DFT results

At the ωB97M-V/SMD//B3LYP-D4 level, the first transition state in the aqueous cleavage of the Si-N bond of Si(NH2)3-NH2 (a cluster model of silicon nitride) by H3PO4 with H3O⁺ (3 further explicit waters, etchant at 1 mol/L, its parts already together, associative path; at this point: Si-O forms) shows a Si–N(leaving group) Wiberg bond index of 0.52, an intrinsic atomic orbital partial charge on the central silicon atom of 1.76 e, a q_IAO(leaving N) of -0.79 e and a Wiberg bond order of the Si–O bond being formed of 0.20. According to PBE0-D3(BJ)//ωB97X-D3(BJ), the gas-phase dissociative electron attachment e⁻ + PhNHMe → Ph + NHMe⁻ (parent molecule: N-methylaniline) (remark: not checked against measurements) has a reaction threshold energy from thermochemistry at 0 K of 3.94 eV. According to harmonic transition-state theory on optB88-vdW//rev-vdW-DF2, the reaction BC* → B* + C* on Si-terminated MnP-type RhSi(011) (axes b < a < c) (remark: the same calculation in rev-vdW-DF2 missed its lab check on barriers; only an estimate, as no saddle converged) has a log10 of the forward rate coefficient in s⁻¹ at 200 °C of -7.2, a log10 of the forward rate coefficient in s⁻¹ at 300 °C of -3.7, a log10 of the forward rate coefficient in s⁻¹ at 400 °C of -1.2 and a base-10 logarithm of the per-site reverse rate constant in s⁻¹ at 300 °C and unit coverages of 6.3. At the HSE06 band edges on the r2SCAN+rVV10 line-up level, a shorted capacitor of tetragonal (P4mm) BaTiO3 (001) between Pd(001) electrodes (16 cation planes thick, ending in TiO2 below and BaO above, fcc Pd strained to fit the film, abrupt single-domain model, polarized toward the top interface) (remark: this method missed its lab check) shows an electron Schottky barrier height with polarization pointing away from the interface of 0.95 eV, a Schottky barrier for electrons Φ_Bn (P toward the contact) of 1.12 eV, a φ_Bp at the interface where P points from the electrode into the film of 2.38 eV and a φ_Bp at the interface where P points from the film into the electrode of 2.22 eV. According to DD-RSH-CAM, the point defect Ta_i in C-type Y2O3 (remark: a lower state may be missing; spin-orbit coupling matters here, and is left out; less sure for a partly filled d or f shell; an unsure finite-size correction; the host's gap may be too wide; this method missed its lab check) has an E(+3/+5) - E_VBM of 3.93 eV and an E_CBM - E(+3/+5) of 3.15 eV. According to hybrid DFT (HSE06), a vacancy of O next to a vacancy of Si in Si2N2O in Cmc21 (charge -1, spin 1/2, about C1 symmetry, nucleus: O with 2 Si at 1.61 to 1.63 Å, 2.79 Å from the atom with the most spin) has a smallest-magnitude principal value of the ¹⁷O hyperfine tensor of 2.58 MHz, an intermediate-magnitude principal value of the ¹⁷O hyperfine tensor of 3.18 MHz, a largest-magnitude principal value of the ¹⁷O hyperfine tensor of 3.52 MHz and a core contribution to the ¹⁷O Fermi contact term of 0.00 MHz. According to LAK on r2SCAN geometries, an O atom (neighbours Ga at 1.88 Å (which has 5 O), Zn at 1.88 Å (3 O), In at 2.13 Å (5 O); 2.53 Å from the defect) at an O vacancy holding two H (charge +1; as two H on metals; the missing O was bonded to 2 Ga and 2 Zn; nearest metals Ga at 1.8 Å, Zn at 2.1 Å, Ga at 2.7 Å, Zn at 3.0 Å and Zn at 3.6 Å) in low-density amorphous InGaZnO4 (5.24 g/cm³) (remark: a learned potential made the glass; the structure isn't a minimum in HSE06; this form is never the stable one in HSE06) has an A_iso(¹⁷O) of -44.0 MHz, a ¹⁷O hyperfine principal value (smallest in magnitude) of -14.0 MHz, a ¹⁷O hyperfine principal value (intermediate in magnitude) of -15.0 MHz and a largest-magnitude principal value of the ¹⁷O hyperfine tensor of -102 MHz. At the RPBE on rescaled rev-vdW-DF2 geometries level, Pt in place of one Si atom in the top plane of the Si-terminated hexagonal MoSi2(10-11) surface (remark: the same calculation in rev-vdW-DF2 missed its lab check on pure metals) shows a Pt-for-Si substitution energy vs. solid platinum and silicon of 0.38 eV and a ΔE_seg (this site minus the equivalent site at 4.5 Å depth) of -0.88 eV. According to ωB97M-V//ωB97X-D3(BJ), gaseous Zn(vinyl)2 (name: divinylzinc) (remark: not checked against measurements; the ion is at best metastable) has an electron affinity E(optimized neutral) − E(optimized anion) of -0.35 eV and an anion VDE of 0.42 eV. According to HSE06 on r2SCAN geometries, an O atom (bonded to 1 In and 2 Ga; 3.92 Å from the defect) at interstitial H (charge +1; as a hydroxyl; nearest metals Ga at 2.5 Å, In at 2.7 Å, Zn at 2.7 Å, In at 2.9 Å and Ga at 2.9 Å) in amorphous In-Ga-Zn-O (In:Ga:Zn = 1:2:1) (remark: such values missed their lab check; a learned potential made the glass) has a ¹⁷O QCC (C_Q) of 6.22 MHz. At the ωB97M-V//ωB97X-D3(BJ) level, the gas-phase dissociation Hhfac⁻ → hfac + H⁻ (parent molecule: hexafluoroacetylacetone (enol), hfac: the neutral radical of the hexafluoroacetylacetonato ligand) (remark: not checked against measurements) shows a D(0 K) of 5.08 eV. At the r2SCAN+rVV10 level, the reaction Mo(C6H6)2 → C12H11Mo* + H* (by C-H scission) at a full inhibitor layer of aniline (bound by aniline → C6H6N* + ½ H2; 2.0 per nm²) on bare tungsten(110) (A = 1.48 nm² per cell) (remark: not checked against measurements; a spectator ligand has slipped on or left its metal; an unconfirmed saddle; other bonds change too) shows an activation barrier from the adsorbed state of 1.28 eV. According to r2SCAN+rVV10//rev-vdW-DF2, CH2CCCHCHCHCO(a) → CH2CCCHCHCHC(a) + O(a) on the Rh(211) facet (remark: the same calculation in rev-vdW-DF2 missed its lab check; the slab's lower magnetic state isn't used) has a forward activation barrier from the adsorbed reactant of 0.83 eV. According to ωB97X-D3(BJ), gaseous CFCl2I⁺ (doublet, cation of: dichlorofluoroiodomethane) has a largest Cl–C–F bond angle of 113 °, a smallest Cl–C–I valence angle of 93 °, a largest Cl–C–I bond angle of 113 ° and a F–C–I interatomic angle of 109 °. At the PBEsol (partly with r2SCAN force constants) + T-matrix and Boltzmann transport level, the point defect Pb_Si in zinc-blende GeSi (ordered structure, neutral defects at 1 × 10²⁰ cm⁻³, 300 K, RTA) (remark: the same calculation in r2SCAN missed its lab check; the real, disordered material conducts heat much less well) shows a frequency up to which the spectral thermal conductivity integrates to 50% of κ_lat of 2.3 THz and a mean free path below which phonons carry 50% of the heat of 110 nm. According to DFT (r2SCAN), an O atom (bonded to 2 In and 1 Ga; 3.50 Å from the defect) at an O vacancy (charge +2; the missing O was bonded to 1 Ga and 2 Zn; nearest metals Zn at 2.4 Å, Zn at 2.5 Å, Ga at 2.7 Å, In at 2.9 Å and Ga at 3.4 Å) in amorphous In-Ga-Zn-O (In:Ga:Zn = 5:1:3) (remark: not checked against measurements; a learned potential made the glass; without the cell's charged background, about 0.2 eV higher per unit of positive charge; with the core hole its sign may differ) has an initial-state ΔBE(O 1s) vs. the O mean in the defect-free film of -0.46 eV and an initial-state ΔBE(O 1s) vs. the same atom without the defect of 0.11 eV. According to RPBE ΔSCF on r2SCAN+rVV10 geometries, a C atom (in C2H5Ga; bonded to 2 H, C and Ga) of reacted GaEt3 (split into C2H5Ga (on Ir and O), C2H5 (on O) and C2H5 (on Ir)) on Ir(111) surface with a 1/4 ML (2×2) oxygen overlayer in fcc hollow sites (θ = 0.98 nm⁻²) (remark: not checked against measurements; other products may be lower) has a core-level C 1s binding-energy shift (relative to C bonded to 2 H, C and Ga in gaseous GaEt3, after adding the adsorbate-free surface's work function) of -0.39 eV. At the DFT (r2SCAN) level, the point defect V_C in 4H-SiC (C(k) site, total magnetization 0 μ_B (q = +2) and 1 μ_B (q = +1)) (remark: such energies were too low in their lab check) shows a vertical PL energy, conduction band electron captured by the defect at q = +2 of 0.87 eV, an E_abs for electron photoemission to the conduction band from q = +1 (vertical) of 1.96 eV, a vertical luminescence energy for valence-band hole capture, initial defect charge +1 of 0.65 eV and a vertical photoionisation energy for hole release from charge state +2 of 1.73 eV. At the scalar-relativistic Hartree-Fock level, an isolated system of one neutral tin atom and one neutral hafnium atom (pair energy minus the sum of the isolated-atom energies, lowest state found) (remark: not checked against measurements; lacks spin-orbit coupling, which matters here) shows an interatomic potential energy U(r) at r = 1.8 Å of 12.20 eV, an interatomic potential energy U(r) at r = 2 Å of 5.507 eV, an interatomic potential energy U(r) at r = 2.2 Å of 2.011 eV and an interatomic potential energy U(r) at r = 2.4 Å of -0.028 eV. At the scalar-relativistic r2SCAN level, an isolated pair of neutral Ar and Zr atoms (lowest electronic state found, spin-unrestricted) shows a N_α − N_β at R = 0.25 Å of 2, a N_α − N_β at R = 0.3 Å of 2, a N_α − N_β at R = 0.4 Å of 0.00, a N_α − N_β at R = 0.45 Å of 0.00, a N_α − N_β at R = 0.5 Å of 0.00 and a N_α − N_β at R = 0.6 Å of 2. According to r2SCAN ΔSCF, a Ga atom (neighbours O at 1.83, 1.84, 1.89, 2.02 and 2.25 Å; nearest metal Zn at 2.96 Å) in amorphous In-Ga-Zn-O (In:Ga:Zn = 2:1:1) (quenched, defect-free, sample ID 6) (remark: not checked against measurements; a learned potential made the glass) has a Ga 2p core-level binding energy shift relative to the Ga average in the defect-free film of -0.25 eV. At the rev-vdW-DF2 level, Al(N(CH3)2)3I/Al3Ti(110) (Al-terminated) shows a shortest aluminum-aluminum bond from adsorbate to surface of 3.11 Å, a shortest adsorbate-to-substrate N–Al bond distance of 2.06 Å, a length of the longest Al-N bond within the adsorbed species of 2.03 Å, a length of the longest C-N bond within the adsorbed species of 1.50 Å and a length of the Al–I bond in the adsorbed state of 2.62 Å. According to HSE06 on r2SCAN geometries, an H atom (neighbours Ga at 2.07 Å (which has 5 O), Ga at 2.07 Å (4 O); nearest O at 2.23 and 2.26 Å) with the most spin in its sphere at interstitial H (charge 0; as H on metal; nearest metals Ga at 2.1 Å, Ga at 2.1 Å, Ga at 2.6 Å, Ga at 3.0 Å and Ga at 3.1 Å) in amorphous indium gallium oxide with an atomic In:Ga ratio of 1:5 (remark: a learned potential made the glass; this form is never the stable one in HSE06) has a site-projected s spin magnetisation (PAW sphere) of 0.320 electrons. At the r2SCAN+rVV10//rev-vdW-DF2 level, dissociation of adsorbed SiIOCH(CH3)2 into SiOCH(CH3)2* and I* on Si-terminated C54 TiSi2(111) (remark: the same calculation in rev-vdW-DF2 missed its lab check; no saddle, as the path falls straight to the products) shows a maximum energy along the proposed reaction path, relative to the adsorbed reactant of 0.45 eV.